According to scalar-relativistic MP2, the titanium–rubidium neutral-atom pair in isolation (lowest state identified, atoms colliding head-on, vs. initial relative kinetic energy) (remark: not checked against measurements; less sure, as one determinant describes the pair poorly) has a closest-approach distance at 1 eV of 2.489 Å and a closest-approach distance at 3 eV of 2.036 Å.
At the transition-state theory on HSE06-D3(BJ)//r2SCAN+rVV10 level, the reaction GaCH3(g) + H* → GaH(CH3)* (insertion in a surface bond) at a surface Si atom on H:Si(110) surface (cell area 1.25 nm²) (remark: not checked against measurements) shows a lg(k/s⁻¹) for passage over the barrier from the adsorbed state at 800 °C of 9.0 and a lg(k/s⁻¹) for passage over the barrier from the adsorbed state at 1000 °C of 9.4.
According to r2SCAN meta-GGA, P_Cu at the (211) twin boundary in θ-CuAl2 (solute at its minimum-energy site, area per solute 0.74 nm²) has a solute-to-nearest-Cu distance for the P solute of 2.32 Å, a solute-to-nearest-Al distance for the P solute of 2.52 Å, a net atomic charge of the P solute (Bader) of -1.77 e and a site volume of the P solute from Voronoi tessellation of 13.4 Å3.
At the r2SCAN+rVV10 level, the reaction Si-O + HF → Si-F + H-O of one molecule with one Si-O bond in organosilica glass (SiCOH) with Si:CH3 = 3:2 (model composition Si27C18O45H54) (avg. over 3 typical bond sites) (remark: barely checked against measurements; the glass is a bond-switching model; probably about 0.2 eV too low, to judge by coupled cluster on molecules) shows a TS energy (relative to the isolated molecule and bare glass) of 0.89 eV and a transition-state energy above the molecule's lowest state beside the bond of 1.11 eV.
According to transition-state theory on optB88-vdW//r2SCAN+rVV10, hexafluoroacetylacetone (enol) adsorbed on amorphous Al2O3 with 7.2 OH per nm² (1.11 nm² cell) (remark: not checked against measurements; one patch of a glass that a learned potential made; the slab has a lower form) has an Arrhenius activation energy for molecular desorption (250 °C) of 1.35 eV, a log10(k_des/s⁻¹) for molecular desorption at 150 °C of 2.9, a log10(k_des/s⁻¹) for molecular desorption at 250 °C of 6.0, a log10(k_des/s⁻¹) for molecular desorption at 350 °C of 8.1 and a log10(k_des/s⁻¹) for molecular desorption at 450 °C of 9.6.
According to optB88-vdW//rev-vdW-DF2, the reaction HCOOH* → HCO* + OH* on Ru(0001) precovered with 1.3 PhEt per nm² (1.59 nm² cell, PhEt: ethylbenzene) (remark: the same calculation in rev-vdW-DF2 missed its lab check on clean surfaces' barriers; the clean surface's cell may differ in width) has a change in apparent activation energy relative to the clean surface, both measured from the gas phase of 0.00 eV.
At the PBEsol on rescaled r2SCAN geometries level, a free-standing 1.21 nm thick (100) film of TaAs (I41md) (7 atomic layers) (remark: this method missed its lab check on elements' work functions) shows a Φ of 4.74 eV.
At the a mean-field microkinetic model on r2SCAN+rVV10//rev-vdW-DF2 (worse than guessing on published processes) level, thermal ALD of NbSi2 on Si-terminated NbSi2(10-12) from NbBr5, then Si2Cl6, then H2 (doses: 10 Pa for 2 s then 100 Pa for 10 s then 100 Pa for 10 s, with 5 s purges) (remark: this model missed its lab check; some by-products' volatility is assumed; saturation is unsure, as dense layers rebuild the surface; etching; that may be false, as this functional puts deposition too far uphill; the amount may depend on the film's assumed reach) shows a net Nb gain per ALD cycle at a substrate temperature of 300 °C of -5.0 atoms/nm², a net Si gain per ALD cycle at a substrate temperature of 300 °C of -10 atoms/nm², a net Nb gain per ALD cycle at a substrate temperature of 400 °C of -5.0 atoms/nm² and a net Si gain per ALD cycle at a substrate temperature of 400 °C of -10 atoms/nm².
According to ωB97X-D3(BJ), an intermediate of the gas-phase ligand exchange NbCl5 + BH3 → NbHCl4 + BH2Cl (singlet, with both the old and the new bonds) has a r_Nb–Cl (bond cleaved in the reaction) of 2.48 Å, a Mayer bond index of the Nb-Cl bond that the reaction cleaves of 0.62, a r_B–H (bond cleaved in the reaction) of 1.29 Å, a Mayer bond index of the B-H bond that the reaction cleaves of 0.55, a distance between the Nb and H atoms that become bonded in the reaction of 1.94 Å and a Nb–H Mayer BO (bond made in the reaction) of 0.39.
According to binary-encounter-Bethe (BEB) theory on Hartree-Fock orbitals with an ωB97M-V threshold, gaseous AlHMe2 (name: hydridodimethylaluminium (DMAH)) (remark: not checked against measurements) has a k_iz (Maxwellian, T_e = 2 eV) of 2.3e-16 m³/s, a k_iz (Maxwellian, T_e = 3 eV) of 2e-15 m³/s, a k_iz (Maxwellian, T_e = 5 eV) of 1.4e-14 m³/s and a k_iz (Maxwellian, T_e = 10 eV) of 7.1e-14 m³/s.
At the HSE06 on r2SCAN geometries level, a Zn atom (neighbours O at 1.94, 1.95 and 1.95 Å; nearest metal Zn at 2.81 Å; 2.3 Å from the defect) at an O vacancy (charge +1; the missing O was bonded to 4 Zn; nearest metals Zn at 1.8 Å, Zn at 2.1 Å, Zn at 2.3 Å, Zn at 2.6 Å and Zn at 3.6 Å) in amorphous In-Zn-O with In:Zn = 1:5 (remark: not checked against measurements; a learned potential made the glass; it may ionize in a larger cell; the isotropic part lacks core polarization; this form is never the stable one in HSE06) shows a zinc-67 isotropic hyperfine constant of 140 MHz, a principal ⁶⁷Zn HFCC (smallest in magnitude) of 132 MHz, a ⁶⁷Zn hyperfine coupling A_yy (intermediate-magnitude principal value) of 134 MHz and a ⁶⁷Zn hyperfine tensor eigenvalue of greatest magnitude of 154 MHz.
According to ωB97X-D3(BJ), the reactant complex of the gas-phase reaction Mo(MeCp)(CO)2(NO) + Si(NH2)4 → Mo(NH2)(CO)2(NO) + Si(NH2)3(cyclo[C(CH3)CHCHCHCH]) (singlet; second reactant: a molecular model of an amino group; surface modeled: silicon nitride) has a distance between the Si and C atoms that become bonded in the reaction of 4.58 Å and a Si–C Mayer BO (bond made in the reaction) of 0.00.
At the HSE06 ΔSCF on r2SCAN+rVV10 geometries level, a Si atom (in H8NSi3; bonded to 3 H and N; one of 2 alike) of reacted trisilylamine (split into H8NSi3 (on O) and H (on Ga)) on a-InGaZnO4 functionalized with OH at 6.9 groups/nm² (surface coverage 0.86 nm⁻²) (remark: not checked against measurements; one small patch, and a learned potential made the glass; the surface is metastable, as it has a lower form; other products may be lower) shows a ΔE_B(Si 2p3/2) relative to gaseous SiH3(NSi2H6) (reference Si bound to 3 H and N) of -1.18 eV.
At the r2SCAN+rVV10//rev-vdW-DF2 level, the reaction Ta(HN(CH3)2)(N(CH3)2)3(NH)* → Ta(N(CH3)2)3(NH)* + HN(CH3)2* on N-terminated ε-TaN(10-11) (remark: the same calculation in rev-vdW-DF2 missed its lab check) shows an activation barrier relative to the adsorbed reactant of 0.37 eV.
At the HSE06+rVV10 on r2SCAN+rVV10 geometries level, one K atom on defect-free freestanding single-layer 1T-SnS2 (remark: the same calculation in r2SCAN+rVV10 missed its lab check; may not be converged) shows a transition-state energy for penetration relative to the free atom of 2.59 eV.
According to HSE06 on r2SCAN+rVV10 geometries, a free-standing (110) film of 8 cation layers cut from polar orthorhombic (Pca21) ZrO2 (polar axis c, at -1.5% biaxial strain, bare) (remark: not checked against measurements) has a surface energy σ (mean of both faces, relative to the equally strained crystal) of 1.60 J m⁻², a ΔE vs. unstrained bulk m-phase (P21/c) of 531.4 meV per cation, a relative energy of the identically strained bulk counterpart (unstrained monoclinic P21/c bulk taken as zero) of 81.5 meV per cation and a magnitude of the vacuum-level offset between the two faces of 0.01 eV.